[r2SCAN meta-GGA] Zr5NbFe3Zn3 (space group Cmm2): average bond length from Zr to its 12 closest atoms = 2.951 angstrom
[r2SCAN meta-GGA] Hf-Zr-Al compound HfZr4Al (space group Amm2): average bond length from Zr to its 12 closest atoms = 3.150 angstrom